formula; space group; experimental value; theory; remark; result
10^18.1 cm⁻³ Al-doped 4H-SiC from growth at 1350 °C and anion share 1; -; -; our DFT code (r2SCAN); an upper limit; log10 of the compensating charge per cm³ 12
hexagonal close-packed rhodium(10-10); -; Rh (Fm-3m): work function 4.98 eV (thermionic emission); PBE; -; work function 5.07 eV
orthorhombic Tb2Mg3Ni3; Cmmm; -; PBEsol; 4f moments left out; net moment 0.00 μB per atom
kieserite-type MgSeO4·H2O; -; -; r²SCAN; -; net moment 0.00 μB per atom
tetragonal SrPbO2F2; P-4m2; -; r²SCAN; -; energy of formation -2.41 eV per atom
orthorhombic MoCoP(2 1 0); Pnma; -; r²SCAN; -; work function 4.61 eV
ZnTe, doped with 10^18 cm⁻³ As, grown at 600 °C with anion share 0.2; -; -; VASP (PBEsol); -; "log10 of the holes per cm³ 17.87; log10 of the solubility per cm³ 20.01; supersaturation -0.734 eV"
rhombohedral LiSr3SbO6; R-3c; -; r²SCAN; -; energy of formation -2.62 eV per atom
Ce-doped {Ca10Y2}[Ga6Mg2](Si12)O48; -; -; ΔSCF with PBEsol; -; emission energy 2.389 eV
Σ5(210) boundary in silver decorated with boron and zirconium; -; -; PBE; -; "work of separation 1.55 J/m²; segregation energy of the least bound solute -1.50 eV; boundary expansion 0.959 Å"
monoclinic LiAgO2; P21/c; -; r2SCAN+rVV10; -; energy of formation -0.90 eV per atom
rhombohedral lithium scandate; R-3m; -; r²SCAN; -; computed band gap 4.43 eV